Calculated properties

Formula & Space group & Method & Volume [Å³/atom] \\
\hline
monoclinic TaScS4 & P2/m, no. 10 & r²SCAN+rVV10 & 21.2 \\